{"compound": "*CCCHO + *O → *CCCO + *OH on Rh(100)", "method": "optB88-vdW//rev-vdW-DF2", "remark": "not checked against measurements", "surface reaction energy ΔE, each adsorbate in its own cell [eV]": 0.04}
{"compound": "periclase (MgO)", "system": "N dopant on an O site neighboring a Li dopant on a Mg site, charge +3, spin 1/2, about Cs symmetry, nucleus: Mg with 6 O at 2.03 to 2.42 Å, 3.23 Å from the atom with the most spin, mean of 2 alike", "method": "HSE06 hybrid DFT", "²⁵Mg quadrupolar coupling constant CQ [MHz]": 8.15, "asymmetry parameter of the electric-field-gradient (EFG) tensor": 0.09, "N↑ − N↓ in the atom's Voronoi cell [electrons]": 0.001}
{"compound": "diffusion of the pair of substitutional S and a vacancy on Al sites along the coincidence interface of Al3Sc(111) with Ti-terminated TiN(111)", "system": "coincidence-site match of 1:4 surface cells, θ = 0°, TiN strain -3.4%, -3.4%", "method": "RPBE", "remark": "the same calculation in r2SCAN missed its lab check; an idealized interface", "energy barrier to migration along [10-1] [eV]": 1.23, "energy barrier to migration along [-12-1] [eV]": 1.23, "migration barrier along the easiest direction, referenced to bulk [eV]": 0.00, "migration barrier in the easiest direction minus the bulk's, plus the segregation energy [eV]": -0.35}
{"compound": "antipolar orthorhombic (Pbca) ZrO2 with Sc on 6.25% of the cation sites and W on 3.12% of the cation sites", "system": "stress-free, one quasi-random Zr29Sc2WO64 cell", "method": "r2SCAN+rVV10", "CN_eff(O)": 3.4, "d_mean(O), bond length [angstrom]": 2.137}